DFT results

| crystal | symmetry | system | method | remark | result |
|---|---|---|---|---|---|
| Al9MoWTi | Fmm2, no. 42 | substitutional zinc impurity at the aluminum site (next to 8 Al, 1 Mo, 1 Ti and 2 W), 1 in 27 | GAM | - | mean density of states in a window of roughly ±0.4 eV centred on EF 0.346 states/eV per atom |
| CaAg2ZnF8 | C2/m | - | PBEsol | - | lowest ω_opt(Γ) (< 0 if imaginary) 49.76 cm⁻¹ |
| Ru2FeCr12 | I4/m, no. 87 | - | PET-OMat-S (machine-learned potential) | - | c44 103.0 GPa; ω_max(Γ) of the simulation cell 318.8 cm⁻¹; enthalpy of mixing ΔH_mix from the I4/m end members Cr4Ru and Cr4Fe 1.399 meV per atom; ν_VRH 0.287; speed of sound (longitudinal, polycrystalline) 6.612 km s⁻¹; polycrystalline transverse sound velocity 3.612 km s⁻¹ |
| AlPtCa | - | (10-10) film, about 12 Å thick (on the ordered crystal's own axes) | PBEsol | - | a 4.287 Å; b-axis length 6.840 Å; average distance from each atom to its closest neighbor 2.675 Å; geometric thickness (center to center of the outermost atoms) 10.89 Å |
| CaNiGa4 | Pmma | (001) surface, 20.5 Å film | HSE06 | - | calculated electronic band gap 0.00 eV |
| NiLaO3 | R-3c, no. 167 | - | PBEsol | - | mean density of states in a window of roughly ±0.4 eV centred on EF 0.415 states/eV per atom |
| Ga2AgAsS2 | F222, no. 22 | - | PET-OMat-S (machine-learned potential) | - | bulk modulus B 59 GPa |
| (1 0 0) AlAu surface | Pnma, no. 62 | 6.2 Å film | HSE06 | doubtful: it includes the strain energy of another functional's geometry | surface formation energy 1.18 J/m^2 |
| Ta2WN3 | P-6m2 | neutral W vacancy, 24-atom cell | r²SCAN | - | mean density of states in a window of roughly ±0.4 eV centred on EF 0.253 states/eV per atom |
| CoFe4Mn2 | R3m, no. 160 | - | r²SCAN | - | calculated electronic band gap 0.00 eV |
| Ga6P5Sb | Cm, no. 8 | - | HSE06 | - | mean atomic volume 21.8 Å³ per atom |
| Mg3ZnS2Se2 | Pm | - | HSE06 | - | E_form -1.32 eV per atom |
| RuPt | P4/mmm | (110) surface, 9.5 Å film | vdW-DF-cx | doubtful: it includes the strain energy of another functional's geometry | surface formation energy 2.98 J/m^2 |
| SnCa3Ge5P6 | Cm, no. 8 | - | rev-vdW-DF2 | - | reflectivity at 589 nm 47.34 %; n(589 nm) 4.857; k at 589 nm 1.609; n(193 nm) 0.651; k at 193 nm 2.125 |
| Al5RhCa | P4/mmm, no. 123 | substitutional gallium impurity at the aluminum site (12-fold site), 1 in 20 | SOGGA11 | - | ΔE_sub -0.21 eV |
| (1 0 0) SnMg7 surface | I4/mmm, no. 139 | 4.5 Å film | PBEsol | - | surface formation energy 0.77 J/m^2 |